## La2Ru3Si (R-3m, rhombohedral)
r2SCAN results
electrons per atom (filled shells, La 5d): 2.3
band centre from the Fermi level (filled shells, La 5d): -2.45 eV
electrons per atom (filled shells, La 4f): 0.3
band centre from the Fermi level (filled shells, La 4f): -1.48 eV
electrons per atom (filled shells, Ru 4d): 7.4
band centre from the Fermi level (filled shells, Ru 4d): -1.88 eV

## BaCuFeF7 (Cc, monoclinic)
r2SCAN+U results
mean Bader basin volume (Ba): 23.4 Å³
mean Bader basin volume (Cu): 9.0 Å³
mean Bader basin volume (Fe): 7.2 Å³
mean Bader basin volume (F): 13.2 Å³

## La3Pd4Zn4 (Immm, orthorhombic)
r2SCAN results
absorption of a small sphere in water (400 to 700 nm): 21 μm²/μm³
absorption of a small sphere in water (700 to 1350 nm): 5.1 μm²/μm³

## C14H8N2S2 (P21/c, monoclinic)
HSE06 results
calculated band gap: 2.87 eV

## AgNpZrS4 (Imma, orthorhombic)
r2SCAN results
nearest neighbours (Zr–S): 2.56 Å
nearest neighbours (Ag–S): 2.57 Å
nearest neighbours (Np–S): 2.76 Å

## YCuGa2 (Cmmm)
r2SCAN results
reflectance (450 nm): 42 %
reflectance (550 nm): 43 %
reflectance (633 nm): 50 %
reflectance (650 nm): 52 %

## SnTeO4 (Pnc2, orthorhombic)
r2SCAN results
hole mass (along b): 0.68 m_e
hole mass (along c): 2.2 m_e
hole mass (along a): 5.4 m_e

## CaNiAl9 (P63/mmc, hexagonal)
r2SCAN results
calculated band gap: 0.00 eV

## PdBi (Cmc21)
r2SCAN results
mean Bader basin volume (Pd): 18.9 Å³
mean Bader basin volume (Bi): 24.0 Å³

## Sc4Pd2Zn (R-3m, rhombohedral)
r2SCAN results
mean Bader charge (Sc): 1.48 e
mean Bader charge (Pd): -2.43 e
mean Bader charge (Zn): -1.06 e

## Zr2Co (Pnma)
r2SCAN results
plasma frequency: 3.14 eV
rms Fermi velocity: 3.00 ×10⁵ m/s
resistivity times mean free path: 16.4 ×10⁻¹⁶ Ω m²
lowest plasma frequency: 2.37 eV
highest plasma frequency: 3.69 eV
resistivity times mean free path along best axis: 12.8 ×10⁻¹⁶ Ω m²

## Sr2Ir3PdGe4 (P-4m2)
r2SCAN results
electrons per atom (filled shells, Ge 4p): 2.9
band centre from the Fermi level (filled shells, Ge 4p): -3.74 eV

## V2Ru3Pt3 (Pmmm)
r2SCAN results
interband ε2 (3 eV): 26
interband ε2 (5 eV): 7.0

## AgSiBO4 (I-4, tetragonal)
r2SCAN results
mean Bader basin volume (Ag): 18.4 Å³
mean Bader basin volume (Si): 2.8 Å³
mean Bader basin volume (B): 1.1 Å³
mean Bader basin volume (O): 13.9 Å³

## La2AuSi (Amm2, orthorhombic)
r2SCAN results
nearest neighbours (Au–Si): 2.81 Å
nearest neighbours (La–Au): 3.19 Å
nearest neighbours (La–Si): 3.19 Å

## K2Cu2HgCl6 (C2/m, monoclinic)
r2SCAN+rVV10 results
quadrupole coupling size (Cu): 58.8 MHz
highest NQR line (Cu): 29.4 MHz